Computed values

bare Ti(0001), C atom (in C2H3O; bonded to 3 H and C) of reacted acetic acid (split into C2H3O (on Ti) and OH (on Ti)), coverage 0.84 per nm² / r2SCAN+rVV10 (remark: other products may be lower) / C-H bond distance: 1.10 Å / C–C bond length: 1.51 Å / z coordinate relative to the highest non-hydrogen atom of the slab without adsorbate: 2.9 Å
Si(OH)F2-NHSiH3 cluster (model of silicon nitride) at the second transition state of aqueous Si-N cleavage by HF2⁻ with NH4⁺, 3 further explicit waters, etchant at 1 mol/L, its parts already together, associative path; at this point: 2 H transfers / B3LYP-D4/C-PCM / length of the Si–N bond to the leaving group: 1.795 Å / magnitude of the imaginary wavenumber: 910 cm-1